We ran HISS on hexagonal KZnP(11$\bar{2}$0) surface (space group P6$_{3}$/mmc, No. 194) (slab thickness = 8.1 Å) and found that its electron affinity is 2.05 eV. We ran r2SCAN+rVV10 on the (10-10) surface of BaAu5 (space group P6/mmm) (8.0 Å film) and found that its work function is 4.43 eV. When a neutral O interstitial in BaPtSnGe2 (space group I4mm) (25-atom cell) is calculated with r²SCAN, the largest shift of a host atom is 0.306 Å. We ran r²SCAN on a neutral Co antisite on the Si site (Co$_{Si}$) in orthorhombic CoNi$_{3}$Si$_{8}$ (space group Fmmm, No. 69) (24-atom supercell, referenced to the pure elements) and found that its formation energy is 0.77 eV. When δ-Pd$_{2}$Al$_{3}$ is calculated with r²SCAN, the volume is 15.9 Å³ per atom. We ran DSH on a neutral Si-on-Ge antisite in SnGe3Si2N8 (space group R-3m) (56-atom cell) and found that its theoretical widest gap near the Fermi level is 3.107 eV and its theoretical gap between filled and empty levels is 3.107 eV. We ran r2SCAN+SOC on a Hg substitutional on In (Hg$_{In}$) (site 1 of 2) in tetragonal Ti$_{2}$In$_{5}$ (space group P4/mbm, No. 127) (site fraction 1/20) (remark: doubtful: it includes the strain energy of another functional's geometry) and found that its substitution energy is 0.18 eV. When monoclinic Y$_{3}$Sc$_{7}$(110) surface (space group C2/m, No. 12) (slab thickness = 9.0 Å) is calculated with r2SCAN+D3(BJ)-ATM, the theoretical band gap is 0.00 eV. When a sheet of monoclinic ScSb$_{3}$Se$_{4}$Te$_{2}$ (space group Cm, No. 8) (2-layer) is calculated with r2SCAN+D3(BJ) (remark: doubtful), the electron affinity is 5.61 eV. When tetragonal CsRbBr$_{2}$F$_{2}$(100) surface (space group I4mm, No. 107) (slab thickness = 4.2 Å) is calculated with r²SCAN, the theoretical smallest direct gap is 2.775 eV. When a neutral Be self-interstitial (Be$_{i}$) in rhombohedral Be$_{2}$CdZn$_{2}$Se$_{5}$ (space group R3m, No. 160) (calculated in a cell of 40 atoms) is calculated with LDA, the theoretical widest gap near the Fermi level is 0.598 eV and the theoretical gap between filled and empty levels is 0.330 eV. We ran r2SCAN+rVV10 on CaLa2Ni2 (space group Cmmm) and found that its formation energy is -0.19 eV per atom. We ran r²SCAN on a Ge substitutional on O (Ge$_{O}$) in tetragonal CuO (space group P4$_{2}$/mmc, No. 131) (site fraction 1/16) and found that its density of states within about 0.4 eV of the Fermi level is 0.505 states/eV per atom. When a sheet of orthorhombic LiZnCl$_{3}$ (space group Cmc2$_{1}$, No. 36) (1 monolayer) is calculated with LDA, the cleavage energy is 0.19 J/m². When an Au substitutional on Ni (Au$_{Ni}$) (13-fold site) in monoclinic Fe$_{3}$Co$_{4}$Pt$_{3}$Ni$_{2}$ (space group Pm, No. 6) (site fraction 1/6) is calculated with optPBE-vdW, the density of states within about 0.4 eV of the Fermi level is 1.030 states/eV per atom, the spin polarisation near the Fermi level is -55.76 %, the net spin moment of the cell is 52.57 μB and the largest spin moment on one atom is 2.801 μB. We ran HSE12s on orthorhombic Ba$_{2}$Si(001) surface (space group Pnma, No. 62) (slab thickness = 10.0 Å) and found that its electron affinity is 1.80 eV.